In4BiS3 in #139, at 3 GPa | hybrid DFT (HSE06) | density of states within about 0.2 eV of the Fermi level: 0.299 states/eV per atom
Ti2TaSn in #131, +2% biaxial strain in the (001) plane | DFT (PBEsol) | density of states within about 0.2 eV of the Fermi level: 1.647 states/eV per atom | energy relative to the unstrained cell: 12.02 meV/atom | mean in-plane stress, positive in tension: 5.111 GPa
Au2AgZn in #123 | hybrid DFT (HSE06) | density of states within about 0.2 eV of the Fermi level: 0.232 states/eV per atom | mean Fermi velocity: 13.80 10⁵ m/s
WNI, two-dimensional structure | DFT (r2SCAN) | density of states within about 0.2 eV of the Fermi level: 0.487 states/eV per atom
ScPt6Ag in #123, +1.6% biaxial strain in the (001) plane | r²SCAN+SOC | density of states within about 0.2 eV of the Fermi level: 0.958 states/eV per atom | energy relative to the unstrained cell: 6.190 meV/atom | mean in-plane stress, positive in tension: 3.736 GPa
Pb2CGe in #160, +1.5% uniaxial strain along [0001] | WC | density of states within about 0.2 eV of the Fermi level: 0.257 states/eV per atom | mean Fermi velocity: 5.784 10⁵ m/s
RePd5Sn in #123 | DFT (r2SCAN) (remark: doubtful: the cells may be in different spin or electronic states, so their differences needn't come from the stated change) | density of states within about 0.2 eV of the Fermi level: 0.908 states/eV per atom
Zr2TaS5Te in #8 | HSE06+D3(BJ) (remark: doubtful) | density of states within about 0.2 eV of the Fermi level: 0.294 states/eV per atom
Ca2Co2CuO5 in #38 | DFT (r2SCAN) (remark: doubtful) | density of states within about 0.2 eV of the Fermi level: 0.241 states/eV per atom | spin polarisation near the Fermi level: -48.58 %
NbMoAl6 in #123, -1.5% uniaxial strain along [001] | WC | density of states within about 0.2 eV of the Fermi level: 0.512 states/eV per atom
CoPt7 in #225, -2% biaxial strain in the (001) plane | DFT-LDA | density of states within about 0.2 eV of the Fermi level: 1.420 states/eV per atom | spin polarisation near the Fermi level: -31.06 % | largest spin moment on one atom: 2.013 μB | orbital moment of the most magnetic element: 0.001 μB | energy relative to the unstrained cell: 13.89 meV/atom | mean in-plane stress, positive in tension: -8.116 GPa
Al2MoC2 in #187 | BEEF-vdW | density of states within about 0.2 eV of the Fermi level: 0.435 states/eV per atom